DFT results

LaAuTe2 [Pbcm]; r2SCAN+rVV10; band gap pressure coefficient: -48.7 meV/GPa; calculated volumetric deformation potential of the energy gap: 2.39 eV; calculated hydrostatic deformation potential of the lowest direct gap (dE/d ln V): 2.60 eV; modulus of hydrostatic compression: 49.0 GPa
AuZr<sub>2</sub> [I4/mmm]; r2SCAN; hyperbolic spectral bandwidth Δ(ħω): 0.00 eV; interband ε<sub>2</sub> averaged over 800–2500 nm: 38
KAlSb4 [Pnma], 121Sb Mössbauer spectrum; r2SCAN+rVV10; site-averaged isomer shift δ<sub>IS</sub> (rel. to InSb): -1.05 mm/s
RhCo<sub>2</sub>Sr<sub>3</sub>O<sub>9</sub> [C2]; r2SCAN+U shifted to the HSE06 gap; RI (long-wavelength limit): 3.21; electronic contribution to the dielectric constant: 10.3; n at 589 nm: 2.97; zero-frequency electronic birefringence Δn(0): 0.148; birefringence at a wavelength of 589 nm: 0.649; photon energy at which the direct absorption coefficient reaches 1 μm⁻¹: 0.98 eV
MnNb2Te6 [C2/m]; r2SCAN+rVV10; calculated electronic band gap E<sub>g</sub> with SOC included: 0.00 eV
V<sub>2</sub>CaSrO<sub>6</sub> [Pmc2<sub>1</sub>]; r2SCAN+U; shear modulus: 94.7 GPa; Young's modulus (Y): 241 GPa; Poisson's coefficient ν: 0.27; density: 4.84 g cm⁻³; modulus of hydrostatic compression: 178 GPa; universal anisotropy factor A<sub>U</sub>: 0.16
silver thioaluminate (AgAlS<sub>2</sub>) [P3m1]; r2SCAN; DOS effective mass m<sub>d</sub>* of the conduction band: 0.31 mₑ; effective density of states for electrons at T = 300 K: 4.3e+18 cm^-3; energy difference between the first and second conduction bands: 2.92 eV; hole mass: 0.93 mₑ; valence-band density-of-states effective mass: 3.7 mₑ; effective density of states at the valence band edge at 300 K: 1.8e+20 cm^-3
Ru<sub>4</sub>Hf<sub>3</sub>Y [R-3m]; r2SCAN; real part of the dielectric constant at a wavelength of 633 nm: 2.2; ε<sub>2</sub> at 633 nm: 21
Ni<sub>2</sub>NaH<sub>3</sub>S<sub>2</sub>O<sub>10</sub> [C2/m]; r2SCAN+U; atomic volume: 9.8 Å3/atom
Bi<sub>4</sub>Ca<sub>12</sub>N<sub>3</sub>Se [Im-3m]; r2SCAN+rVV10; ħω_p (intraband, unscreened): 2.15 eV; energy of the lowest plasmon mode: 0.83 eV; width of the transparent window on the high-energy side of the plasmon: 0.00 eV; solar absorptance of an opaque sample: 71 %; T<sub>vis</sub> of a 10 nm film: 52 %; interband ε<sub>2</sub> averaged over 800–2500 nm: 2.3
C<sub>23</sub>H<sub>32</sub>N<sub>4</sub> [P1]; r2SCAN+rVV10 shifted to the HSE06 gap; RI (long-wavelength limit): 1.77; electronic contribution to the dielectric constant: 3.12; n at 589 nm: 1.82; zero-frequency electronic birefringence Δn(0): 0.161; birefringence at a wavelength of 589 nm: 0.183; Abbe number: 17
In<sub>6</sub>Co<sub>4</sub>Sr [Fmm2]; r2SCAN; mean atoms-in-molecules (AIM) basin volume for Sr: 19.1 Å³; mean atoms-in-molecules (AIM) basin volume for Co: 15.2 Å³; mean atoms-in-molecules (AIM) basin volume for In: 24.3 Å³